crystal  space group  system  functional  remark  result
amorphous indium gallium zinc oxide with an atomic ratio of In:Ga:Zn = 5:1:3  -  O atom (bonded to 3 In; 1.46 Å from the defect) at interstitial H (charge +1; as a hydroxyl; nearest metals In at 2.6 Å, In at 2.6 Å, In at 2.7 Å, In at 2.7 Å and In at 2.8 Å)  LAK on r2SCAN geometries  such values missed their lab check; a learned potential made the glass; the sign means little, as η is near 1  C_Q (e²qQ/h) of ¹⁷O -1.97 MHz
α-aluminum(III) oxide  -  (C$_{Al}$–C$_{O}$) defect complex, lowest-energy configuration for each charge state  DFT-HSE06  not checked against measurements  transition level ε(0/1−) measured from the VBM 3.52 eV; pressure coefficient of the (0/-1) charge transition level with respect to the valence band edge 2 meV/GPa; pressure dependence of the (0/-1) level depth below E$_{C}$, d(E$_{C}$ − E$_{T}$)/dP 50 meV/GPa
splitting of chemisorbed MoOI into adsorbed MoI and an oxygen adatom on Si-terminated Mo$_{5}$Si$_{3}$(110)  -  -  rev-vdW-DF2  -  breaking Mo-O bond distance at the TS 3.49 Å; magnitude of the TS imaginary frequency with the slab atoms held fixed 101 cm^-1; net Bader charge of the adsorbate at the transition state -1.16 e; zero-point energy contribution to the forward activation barrier -0.01 eV
Si0.5Ge0.5(100)-(2×1), with one H on each dimer atom  -  etch step (*Ge)(*Si)GeF2 + HF(g) + H2O(g) → (*Si)GeF3 + *GeH + H2O(g) (HF breaking the Ge-Ge back bond, with H2O as the proton's relay; once the site has reacted with 1 HF), at the Ge that starts bonded to F at 1.75, F at 1.77, Si at 2.39 and Ge at 2.42 Å, whose 2.42 Å bond breaks, 1.22 nm² cell  transition-state theory on r2SCAN+rVV10  this method missed its lab check on barriers; one random arrangement of the alloy  log10 of the elementary-step rate constant in s⁻¹ from the adsorbed state at T = 25 °C -15.5; log10 of the elementary-step rate constant in s⁻¹ from the adsorbed state at T = 250 °C -3.8; log10 of the elementary-step rate constant in s⁻¹ from the adsorbed state at T = 600 °C 2.4
HfO2  Pca21  Sr on Hf's site next to interstitial H, charge -3, C1 symmetry, local vibrational mode: the 3rd highest of 3  DFT-r2SCAN  -  harmonic frequency shift on replacing the defect's hydrogen with deuterium -295.5 cm^-1; H/D wavenumber ratio in the harmonic approximation on deuteration of the defect 1.347
cubic boron monophosphide  F$\bar{4}$3m  substitutional C solute on the B site at a coherent (111) twin boundary, rotation twin, charge state +1, relative to the same bulk site on the lower-energy side of the polar boundary  HSE06 on r2SCAN geometries (VASP)  not checked against measurements; uncertain by about 0.005 eV from the potential step across the fault  relative defect energy ΔE at a hexagonal (h) site 1.0 Å from the fault mid-plane towards the anion-polar face 0.045 eV; segregation energy in a cubic-stacked layer 1.6 Å from the fault centre towards the cation face 0.078 eV; E$_{site}$ (cubic stacking, 3.6 Å from the fault midplane toward the anion face) 0.012 eV
cubic In$_{3}$AlAs$_{4}$  P$\bar{4}$3m  Er$_{Al}$ defect, atomically ordered alloy  r2SCAN+rVV10  -  Bader charge of the Er atom in charge state 0 1.73 e
cubic yttrium sesquioxide  -  (F$_{O}$–Hf$_{Y}$) defect complex, charge -1, spin 1/2, on the Y site with 6 O at a mean 2.28 Å, about C1 symmetry, nucleus: O with 4 Y at 2.23 to 2.28 Å, 4.06 Å from the atom with the most spin  r2SCAN on HSE06 geometries  -  ¹⁷O quadrupolar coupling constant C$_{Q}$ -0.88 MHz; Voronoi atomic spin population ρ 0.060 electrons
single Br atom inserted into amorphous Ti$_{37}$Al$_{27}$C$_{36}$  -  in one cell, at the highest saddle of the easiest endless path, with nearby atoms Ti 2.43, Al 2.45, Al 2.52, Ti 2.77 Å away  DFT-r2SCAN  a learned potential made the glass; no mode is imaginary here, as the unstable one also moves the host  vibration frequency of the softest of the three bromine modes in a static host 122 cm^-1; frequency of the second-lowest of the three bromine vibrational modes with the host held fixed 143 cm^-1; frequency of the highest of three localized Br vibrations with the host held fixed 231 cm^-1
gaseous Hf(OMe)4(py)⁺  -  doublet, cation of: tetramethoxo(pyridine)hafnium  ωB97X-D3(BJ)  -  Hirshfeld charge of the hafnium atom 0.82 e; minimum Hirshfeld charge of any OMe ligand -0.17 e; most positive Hirshfeld partial charge on a single methoxide ligand 0.27 e; Hirshfeld partial charge on the C5H5N ligand 0.40 e; Hirshfeld atomic spin population of hafnium 0.01; lowest Hirshfeld spin population on any one OMe ligand 0.00
Co substituting for Al at the Σ9 (221)[1-10] symmetric tilt grain boundary in CsCl-type NiAl  -  1.35 solute atoms per nm²  LDA + Landauer transport  the same calculation in r2SCAN missed its lab check on pure metals' clean boundaries; a lower structure may exist; what a magnetic solute adds depends strongly on the functional; may not be converged  RA_↑ 2.19 fΩ m²; spin-down specific resistance 2.38 fΩ m²
tetragonal Ru$_{2}$Al$_{3}$  I4/mmm  Be diffusion by exchange with a vacancy, Al-substitutional, in a pair with V_Al, rich limits at Δμ$_{i}$ = 0 or zero vacancy formation energy, whichever is reached first, without other compounds  RPBE on r2SCAN geometries  the same calculation in r2SCAN missed its lab check; diffusion in real samples may be far faster  Q with thermal equilibrium vacancies (Ru-rich limit) 2.66 eV; Q with thermal equilibrium vacancies (Al-rich limit) 3.78 eV
reaction in water in which HO$_{2}$⁻ retains its O–O bond while cleaving the Si–N bond of a Si(CH$_{3}$)(NH$_{2}$)$_{2}$-NHSiH$_{3}$ cluster used to model SiCN  -  extra explicit waters: 3, etchant: 1 M, mechanism: associative  ωB97M-V/SMD//B3LYP-D4  this method missed its lab check; ωB97M-V's Si-N barriers are far below those from measured etch rates  gas-phase electronic energy term in the Gibbs free energy barrier ΔG‡ at 25 °C -27.7 kJ/mol; ΔΔG‡_solv (continuum model, 25 °C) 30.7 kJ/mol; ΔZPVE term in ΔG‡ (25 °C) 5.9 kJ/mol; thermal enthalpy contribution to ΔG‡ at 25 °C -4.2 kJ/mol; −TΔ‡S (25 °C) 62.0 kJ/mol
a-InGaZnO$_{4}$ cooled at a rate of 3 × 10¹² K/s  -  O atom (bonded to 1 In, 2 Ga and 1 Zn; 2.79 Å from the defect) at an O vacancy with one H 4.4 Å away (charge +1; as H on metal; the missing O was bonded to 2 Ga and 1 Zn; the metals nearest to the vacant site are Ga at 1.8 Å, Ga at 2.0 Å, Zn at 2.7 Å, Zn at 2.9 Å and Zn at 3.2 Å)  LAK on r2SCAN geometries  such values missed their lab check; a learned potential made the glass  C_Q (e²qQ/h) of ¹⁷O 2.10 MHz
tetragonal iridium(IV) oxide  P4$_{2}$/mnm  Pt diffusion by exchange with a vacancy, Ir-substitutional, in a pair with V_Ir, rich limits at Δμ$_{i}$ = 0 or zero vacancy formation energy, whichever is reached first, without other compounds  PBEsol on r2SCAN geometries  the same calculation in r2SCAN missed its lab check; a structure wasn't relaxed in its final electronic state; diffusion in real samples may be far faster  Q with thermal equilibrium vacancies (Ir-rich limit) 7.59 eV; Q with thermal equilibrium vacancies (O-rich limit) 4.93 eV
α-cristobalite SiO2(101) with 4.9 single silanols per nm²  -  band of the umbrella of CH3 bonded to In (2 modes per cell) at the reacting site after the step Hf-O-H* + InMe3 → Hf-O-InMe2* + CH4 (earlier: HfCl4 binds at O-H and loses Cl as HCl, then H2O replaces the grafted group's Cl with OH, releasing HCl (three times)), 1.6 nm² cell  r2SCAN+rVV10  such values missed their lab check in r2SCAN+rVV10; the product may have lower forms  position of the band's lowest-lying mode in the harmonic approximation 1180 cm^-1; ω$_{harm}$ (highest mode of the band) 1186 cm^-1
amorphous indium zinc oxide with an atomic In:Zn ratio of 2:1  -  In atom (bonded to 6 O at 2.07 to 2.34 Å), pristine, quenched model 6  DFT-r2SCAN  such values missed their lab check, which had only other elements; a learned potential made the glass  C_Q(¹¹⁵In) -243 MHz; electric-field-gradient (EFG) asymmetry η 0.77
HfZrO4  Pc  Al on Hf's site next to F on O's site, polar orthorhombic phase, Hf and Zr in alternate (001) planes, charge -1, spin 1/2, on the O site with 2 Hf and 1 Zr at a mean 2.11 Å, about C1 symmetry, nucleus: Hf with 7 O at 2.06 to 2.33 Å, 3.26 Å from the atom with the most spin  DD-PBE0 on HSE06 geometries  hardly checked against measurements for such a metal; the isotropic part lacks core polarization  isotropic component of the ¹⁷⁷Hf hyperfine tensor -8.96 MHz; ¹⁷⁷Hf anisotropic hyperfine parameter b (A∥ = a + 2b) 2.22 MHz
cleavage of the Si-H bond in SiH(OH)$_{2}$-H by aqueous F⁻  -  microsolvated by 3 extra waters, 1 mol/L etchant, associative route, not the most favorable path found  ωB97M-V/C-PCM//B3LYP-D4  this method missed its lab check  activation free energy at 25 °C (largest rise from the reactants or any earlier minimum) 70.9 kJ/mol
tetragonal tantalum trialuminide  I4/mmm  D022 structure, uniaxial tension along [001] at a constant hydrostatic pressure of 4 GPa, all other stress components relaxed, stress and strain measured from the hydrostatic state  DFT-r2SCAN  -  true stress at 15% tensile strain 32.1 GPa
amorphous silicon oxycarbide with 9% C and no H (modelled as Si42C10O64)  -  reaction Si-O + CH3OH → Si-OCH3 + H-O of one molecule with one Si-O bond, at one 1.67 Å bond picked for a low transition state, with the attacked Si bonded to 4 O, and the leaving O to 2 Si at an angle of 133° to the bond  transition-state theory on r2SCAN+rVV10  not checked against measurements; the glass is a bond-switching model; other bonds change too; no tunnelling or back reaction  log10 per-bond rate (s⁻¹, equilibrated with 1 bar of gas, 400 °C) 7.9; log10 per-bond rate (s⁻¹, equilibrated with 1 bar of gas, 900 °C) 6.8
H$_{3}$O⁺-mediated Ge–O bond hydrolysis in GeH(SiH$_{3}$)$_{2}$–OH (SiGe cluster model) in aqueous solution  -  extra explicit waters: 3, etchant: 1 M, mechanism: associative  r2SCAN-D4/SMD//B3LYP-D4  this method missed its lab check; in ωB97M-V/SMD it lies below a neighboring minimum, so is no barrier from that side  ΔG at 25 °C from the separated reactants to the first transition state (Ge–O bond formation with hydrogen transfer) 22.6 kJ/mol
ZnF$_{2}$(110) with a single ZnF$_{2}$ unit added  -  reaction Zn* + 2 F* + CH3OH(g) → ZnF(OCH3)(g) + HF(g) at the added Zn atom (originally bonded to 5 F), A = 1.65 nm² per surface cell  r2SCAN+rVV10  this method missed its lab check on which materials etch  overall reaction energy per atom removed 2.92 eV
reaction Si3H8* → SiH3SiH2* + SiH3* on Si-terminated CoSi2(111) precovered with 2.7 Me-amd per nm²  -  1.49 nm² cell, Me-amd: N,N'-dimethylacetamidinate  r2SCAN+rVV10//rev-vdW-DF2  the same calculation in rev-vdW-DF2 missed its lab check on clean surfaces' barriers; the layer rearranges into a higher form than its reference, and a lower one may exist; the layer has a lower arrangement that the search missed; the barrier may be too high, as the path starts above the reactants' lowest state  E$_{TS}$ − E(separately adsorbed products) 2.43 eV
elemental ruthenium  P6$_{3}$/mmc  ordered alloy formed by replacing 1 out of every 16 Ru atoms with Ge, neutral Ru$_{15}$Ge supercell, space group P$\bar{6}$m2, uniaxial tension along [0001], all other stress components relaxed  DFT-r2SCAN  run without spin, though a magnetic state lies lower at the highest stress  true stress at 11.2% tensile strain 33.5 GPa; true stress at 12.5% tensile strain 33.0 GPa; true stress at 15% tensile strain 31.1 GPa
GaN (space group P63mc) doped with 1.2×10²¹ cm⁻³ Hf (2.78% of the Ga sublattice)  -  periodic neutral impurities, r2SCAN lattice of the undoped host, spin-orbit coupling neglected  DFT-r2SCAN  not checked against measurements  average energy above the valence band maximum of the Hf d level in the conduction band 4.61 eV; lower edge of the resonant Hf d level in the CB with respect to the VBM 4.37 eV; energy above the valence band edge of the top of the Hf d level in the conduction band 5.04 eV; occupancy of the Hf d level in the conduction band 0.0 %; degree of localisation on Hf of the Hf d level in the conduction band 46 %
amorphous indium gallium zinc oxide with an atomic ratio of In:Ga:Zn = 2:1:3  -  In atom (bonded to 6 O; 3.90 Å from the defect) at an O vacancy holding one H (charge -1; as H on metal; the missing O was bonded to 1 Ga and 3 Zn; nearest metals Ga at 1.8 Å, Zn at 1.9 Å, Zn at 2.5 Å, Zn at 2.9 Å and Zn at 3.3 Å)  DFT-r2SCAN  such values missed their lab check, which had only other elements; a learned potential made the glass; it may ionize in a larger cell; metals trap two of the electrons, and in HSE06 such forms are almost never as stable as charge +1  C_Q(¹¹⁵In) -349 MHz; electric-field-gradient (EFG) asymmetry η 0.69
hexagonal Al$_{3}$Y  P6$_{3}$/mmc  (C$_{i}$–V$_{Y}$) defect complex  DFT-r2SCAN  probably only metastable against splitting into two defects; another form has nearly the same energy  point-defect relaxation volume from a 288-site supercell calculation -3.5 Å^3; d$_{min}$(defect–Al) 1.95 Å; distance from the C defect atom to the center of the vacant site 2.33 Å; Bader charge on the C point-defect atom -2.62 e
amorphous indium zinc oxide with an atomic In:Zn ratio of 1:3  -  O atom (bonded to 1 In and 3 Zn; to 1 In and 2 Zn without the defect; 3.31 Å from the defect) at interstitial H (charge -1; as a hydroxyl; nearest metals Zn at 2.5 Å, Zn at 2.6 Å, Zn at 2.7 Å, Zn at 2.7 Å and Zn at 2.8 Å)  DFT-r2SCAN  not checked against measurements; a learned potential made the glass; it may ionize in a larger cell; metals trap two of the electrons, and in HSE06 such forms are almost never as stable as charge +1; includes a lasting rearrangement of the glass; without the cell's charged background, about 0.2 eV higher per unit of positive charge; with the core hole its sign may differ  initial-state O 1s core-level binding energy shift relative to the O average in the defect-free film -0.04 eV; defect-induced initial-state shift in the O 1s binding energy of the same atom 0.19 eV
planar-constrained hexagonal h-GaN with 12.5% of the cations replaced by Li and 25% by Ti  -  zero pressure, one Ga$_{30}$Ti$_{12}$Li$_{6}$N$_{48}$ SQS  r2SCAN+rVV10  -  average Bader charge of Ga 1.70 e; average Bader charge of Li 0.88 e; average Bader charge of Ti 2.06 e; average Bader charge of N -1.69 e
H$_{2}$O + SiF$_{3}$(SiH$_{2}$OH) reaction yielding SiH$_{3}$(OH) + SiF$_{3}$(OH) in water  -  undissociated solutes at 1 mol L⁻¹ in pure water, no explicit solvent molecules  PBE0-D3(BJ)/SMD//B3LYP-D4  checked against only a few measurements  ΔG$_{rxn}$ at 25 °C -112.2 kJ/mol
borophosphosilicate glass with three B and two P to 14 Si (modelled as Si28B6P4O75)  -  reaction B-O + H2S → B-SH + H-O of one molecule with one B-O bond, at one 1.35 Å bond picked as typical, with the attacked B bonded to 3 O, and the leaving O to 1 B and 1 Si at an angle of 142° to the bond  PBE0-D3(BJ) on r2SCAN+rVV10 geometries  not checked against measurements; the glass is a bond-switching model  insertion energy of the intact molecule from the gas phase to a site beside the bond in the empty glass -0.14 eV